DFT results

r2SCAN gives a freestanding sheet of Bi2As4Se6Te3 an electron affinity of 4.9 eV.